Calculated properties

Crystal	Space group	Functional	Shear modulus [GPa]	Young's modulus [GPa]	Poisson ratio	Density [g/cm³]	Hydrostatic bulk modulus [GPa]	Universal anisotropy index
cubic Cr2InTe4	Fd-3m	r2SCAN+rVV10	16.6	45.1	0.36	5.99	52.8	1.7
C2InTi3 MAX phase	-	r²SCAN	122	293	0.20	5.84	160	0.10
GdRu2P2	I4/mmm	r²SCAN	105	259	0.23	8.87	155	0.41
monoclinic Cu4In2La3	C2/m	r²SCAN	21.2	57.4	0.35	7.24	64.3	0.87
LaScGe3	P63/mmc	r²SCAN	48.4	121	0.25	5.99	78.8	0.13
tetragonal FeRu5Ti4	P4/mmm	r²SCAN	115	296	0.28	8.80	229	0.21
Ca5SeS4	C2/m	r²SCAN	41.6	101	0.22	2.86	59.2	0.24
AgSb	Cmcm	r2SCAN+rVV10	21.2	57.9	0.37	8.53	72.2	2.8
Y3RuRh2	Cmmm	r²SCAN	47.2	125	0.32	8.03	118	0.20
Ca7NbSi2N9	P21/m	r²SCAN	66.6	166	0.24	3.46	107	0.34
hexagonal Ca2GaNi3	P63/mmc	r²SCAN	38.1	100	0.31	5.62	89.5	0.41
tetragonal CaGe2MgPd	I-4m2	r²SCAN	44.6	112	0.26	5.38	76.6	0.13
tetragonal CCoMgSc2	P4/mmm	r²SCAN	72.6	177	0.22	3.86	104	0.81
Mn12Zn4CN3	P4/mmm	r²SCAN	83.6	205	0.23	6.53	126	0.09
tetragonal In4Ti5Zn	P4/mmm	r²SCAN	63.8	158	0.24	6.92	101	0.35
AgIr4S8	C2/m	r²SCAN	53.7	140	0.31	8.24	118	0.43
tetragonal ordered Mg0.4Cd0.6Se	I-4m2	r2SCAN+rVV10	15.4	42.1	0.37	4.73	52.5	1.3
Fe2CoPt4Cu	P4mm	r²SCAN	87.5	232	0.32	15.4	220	0.79
orthorhombic Co3Nb2Ni3	Pmmm	r²SCAN	115	296	0.28	9.41	227	0.37
tetragonal Mn2MoNi9	P4/mmm	r²SCAN	104	266	0.28	8.95	206	0.77
orthorhombic F6HgSr2	Immm	r²SCAN	26.1	70.7	0.36	5.82	82.9	0.81
trigonal CaCu2MgSi2	P-3m1	r²SCAN	55.5	135	0.22	4.03	77.0	0.66
tetragonal Al2GaSc3	P4/mmm	r²SCAN	42.5	109	0.28	3.77	82.1	6.9
orthorhombic AuLaOS	Cmme	r²SCAN	33.7	88.9	0.32	8.16	82.0	0.89
tetragonal Ag6CaGa2	P4/mmm	r²SCAN	25.4	69.1	0.36	8.05	80.0	1.5
Heusler Au2InYb	-	r²SCAN	20.0	55.7	0.39	13.5	85.1	0.57
rhombohedral Au4CaSc3	R-3m	r²SCAN	33.6	89.5	0.33	9.84	85.2	0.41
orthorhombic CaGa5Pt2	Immm	r²SCAN	38.1	101	0.32	8.90	91.9	0.27
TiNb2Si6	C222	r²SCAN	145	340	0.17	5.16	172	0.09
tetragonal GaIrRh6	P4/mmm	r²SCAN	136	350	0.28	13.2	269	0.19
Fe8Co2Ga	C2/m	r²SCAN	87.7	225	0.29	8.13	175	1.4
C10H12CdN10O12	P-1	r2SCAN+rVV10	8.6	23.1	0.35	2.27	18.3	16